{"compound": "PtNiAl₃(112̄0) surface", "space_group": "P3m1, No. 156", "system": "slab thickness = 6.2 Å", "method": "DFT-PBEsol", "work function [eV]": 4.71}
{"compound": "In2ClBr", "space_group": "Amm2", "method": "HSE06@PBE", "computed bandgap [eV]": 1.49}
{"compound": "FeCoAs₂(010) surface", "space_group": "Pmn2₁, No. 31", "system": "slab thickness = 5.2 Å", "method": "MACE-MPA-0 (machine-learned potential)", "E_surf [J m-2]": 1.21}
{"compound": "CdO", "system": "thin film exposing the (001) face, approximately 12 Å thick, with Mg on the outermost Cd sites", "method": "DFT-HSE06", "computed bandgap [eV]": 1.80}
{"compound": "GeSe₂(010) surface", "space_group": "Fdd2, No. 43", "system": "slab thickness = 22.1 Å", "method": "PW91", "computed bandgap [eV]": 1.05, "observed": "bulk GeSe2 (amorphous): optical gap = 2.2 eV (optical absorption)"}
{"compound": "Heusler TiCo₂Sn(110) surface", "system": "slab thickness = 8.6 Å", "method": "DFT-PBE", "magnetic moment [μB/atom]": 0.24}
{"compound": "Bi₂Te₂Se", "space_group": "R3̄m, No. 166", "system": "2D slab, 3 layers thick", "method": "PBE+D4", "cleavage energy E_cl [J m-2]": 0.42}
{"compound": "Li₂ZnSi₃(112̄0) surface", "space_group": "P3m1, No. 156", "system": "slab thickness = 4.1 Å", "method": "DFT-PBE", "E_surf [J m-2]": 0.73}